Calculated properties

[r2SCAN meta-GGA] Zn2Sb3As (P21/c): cohesive energy = 2.34 eV/atom
[r2SCAN meta-GGA] V3NiB5 (Cmcm): cohesive energy = 6.23 eV/atom, density of states at the Fermi energy = 0.386 per eV per atom
[r2SCAN+rVV10] ordered ZnGa₀.₅Al₀.₅ (R3m, #160): cohesive energy = 2.47 eV/atom, density of states at the Fermi energy = 0.275 per eV per atom
[r2SCAN+rVV10] Mg3CdSb8 (C222): cohesive energy = 2.61 eV/atom
[r2SCAN meta-GGA] Sn₄PbZnNa₂ (Cc, #9): cohesive energy = 2.58 eV/atom
[r2SCAN meta-GGA] NaH (P6₃/mmc, #194): cohesive energy = 1.94 eV/atom [measured: NaH (Fm-3m): cohesive energy = 91.8 kcal/mol (298 K)]